Calculated properties

We ran MACE-MPA-0 (machine-learned potential) on the (101) surface of theta-Al2Cu (I4/mcm) (5.6 Å film) and found that its surface energy σ is 1.0 J/m². We ran PBE on a (001)-oriented surface of MnP-type NiSi (d$_{slab}$ = 8.3 Å) (remark: doubtful: it includes the strain energy of another functional's geometry) and found that its surface energy σ is 1.9 J/m². We ran PBE on the (110) surface of TiTaC (Imma) (4.3 Å film) (remark: doubtful: it includes the strain energy of another functional's geometry) and found that its surface energy σ is 2.1 J/m². When a (010)-oriented surface of TiZrO$_{4}$ (Pc) (d$_{slab}$ = 5.0 Å) is calculated with WC (remark: doubtful: it includes the strain energy of another functional's geometry), the surface energy σ is 0.9 J/m². We ran rev-vdW-DF2 on a (001)-oriented surface of gamma-CuTi (P4/nmm) (d$_{slab}$ = 5.8 Å) (remark: doubtful: it includes the strain energy of another functional's geometry) and found that its surface energy σ is 2.9 J/m². When a (110)-oriented surface of L10 PtPd (d$_{slab}$ = 5.8 Å) is calculated with r²SCAN, the surface energy σ is 1.9 J/m². When a (110)-oriented surface of Pt$_{2}$CoFe (Pmmm) (d$_{slab}$ = 6.6 Å) is calculated with EAM (force field), the surface energy σ is 2.5 J/m². We ran r²SCAN on a (11$\bar{2}$0)-oriented surface of TiSiC$_{2}$ (P3m1) (d$_{slab}$ = 9.7 Å) (remark: doubtful: it includes the strain energy of another functional's geometry) and found that its surface energy σ is 2.0 J/m². When the (11-20) surface of ZrMoN2 (P-6m2) (8.8 Å film) is calculated with PBEsol, the surface energy σ is 2.3 J/m². We ran PBE on a (11$\bar{2}$0)-oriented surface of NbZrC$_{2}$ (R$\bar{3}$m) (d$_{slab}$ = 4.8 Å) (remark: doubtful: it includes the strain energy of another functional's geometry) and found that its surface energy σ is 3.2 J/m². We ran MACE-MPA-0+D3(BJ) (machine-learned potential) on a (101)-oriented surface of SnHfO$_{4}$ (I4$_{1}$/amd) (d$_{slab}$ = 9.7 Å) and found that its surface energy σ is 1.1 J/m². When the (11-20) surface of In5As2Sb3 (R3m) (6.7 Å film) is calculated with r²SCAN, the surface energy σ is 0.5 J/m². We ran WC on the (10-10) surface of Ti2HfCN2 (P-3m1) (8.0 Å film) (remark: doubtful: it includes the strain energy of another functional's geometry) and found that its surface energy σ is 3.4 J/m². We ran PW91 on a (11$\bar{2}$0)-oriented surface of HgCdS$_{2}$ (P3m1) (d$_{slab}$ = 8.3 Å) (remark: doubtful: it includes the strain energy of another functional's geometry) and found that its surface energy σ is 0.2 J/m². We ran PBE on the (100) surface of Na2Au (I4/mcm) (11.1 Å film) and found that its surface energy σ is 0.3 J/m². We ran CHGNet 0.3.0 (machine-learned potential) on a (100)-oriented surface of VCuOTe (P4/nmm) (d$_{slab}$ = 3.6 Å) and found that its surface energy σ is 0.4 J/m². When a (001)-oriented surface of PdCoGeSi (P2$_{1}$) (d$_{slab}$ = 9.4 Å) is calculated with MACE-MPA-0 (machine-learned potential), the surface energy σ is 1.0 J/m². We ran WC on a (11$\bar{2}$0)-oriented surface of ZnHgTe$_{2}$ (R3m) (d$_{slab}$ = 6.7 Å) (remark: doubtful: it includes the strain energy of another functional's geometry) and found that its surface energy σ is 0.3 J/m². We ran PBEsol on the (11-20) surface of delta-WN (P-6m2) (7.1 Å film) and found that its surface energy σ is 2.2 J/m². We ran rSCAN on a (010)-oriented surface of Sn$_{2}$GeSi (Cm) (d$_{slab}$ = 8.3 Å) (remark: doubtful: it includes the strain energy of another functional's geometry) and found that its surface energy σ is 0.6 J/m². We ran SevenNet-0 (machine-learned potential) on the (11-20) surface of HfTaC2 (R-3m) (6.4 Å film) and found that its surface energy σ is 2.9 J/m². When the (11-20) surface of InAl2Sb3 (P3m1) (4.4 Å film) is calculated with PET-MAD-S 1.6 (machine-learned potential), the surface energy σ is 0.5 J/m². When a (0001)-oriented surface of CrSi2-type TaGe$_{2}$ (d$_{slab}$ = 11.2 Å) is calculated with PBEsol, the surface energy σ is 2.0 J/m². We ran r²SCAN on the (11-20) surface of Li4AuCuSb2 (R3m) (11.3 Å film) and found that its surface energy σ is 0.5 J/m².